DFT results

HSE06 on r²SCAN geometries run on low-density amorphous structure of InGaZnO₄ at 5.24 grams per cubic centimetre, 24 Zn atoms, no defects, quench #3 (remark: such values missed their lab check; a learned potential made the glass) finished: average magnitude of the ⁶⁷Zn quadrupole coupling constant C_Q over all Zn atoms = 30.2 MHz, average absolute ⁶⁷Zn NQCC (C_Q) across the 21 sites bonded to 4 O atoms = 28.5 MHz
HSE06 ΔSCF on r²SCAN geometries run on 4H-SiC, complex formed by a native C interstitial and a H interstitial defect (Cᵢ–Hᵢ), 4H polytype, charge -1, on the C site with 4 Si at 1.88 to 1.90 Å, atom: C with 1 H at 1.09 Å, 1 C at 1.47 Å and 2 Si at 1.72 to 1.84 Å, part of the defect (remark: such values missed their lab check; it made C-H's shift too negative) finished: C 1s core-level binding energy shift relative to the average over C sites in the perfect crystal = -1.16 eV
HSE06 ΔSCF on r²SCAN+rVV10 geometries run on amorphous HfO2 with 6.7 OH per nm², surface Hf atom (bonded to 6 O, and to N of the adsorbate; 3.2 Å below the adsorbate-free surface's top heavy atom) beside intact adsorbed imidazole, coverage 0.84 per nm² (remark: its lab check passed, but had no case like this; one small patch, and a learned potential made the glass; its calibration, in a metal, may not carry over; less sure for a transition metal in a compound) finished: Hf 4f7/2 binding energy (referenced to the vacuum level of the adsorbate-free surface, calibrated to one measured line) = 20.76 eV
LAK on r²SCAN geometries run on amorphous In-Ga-Zn oxide (In:Ga:Zn = 1:1:4), O atom (bonded to 3 In and 1 Ga; 2.67 Å from the defect) at an O vacancy (charge 0; the missing O was bonded to 1 In, 1 Ga and 1 Zn; nearest metals In at 1.9 Å, Zn at 2.0 Å, Ga at 2.0 Å, Zn at 3.2 Å and Zn at 3.3 Å) (remark: such values missed their lab check; a learned potential made the glass; it may ionize in a larger cell) finished: ¹⁷O quadrupolar coupling constant C_Q = -3.35 MHz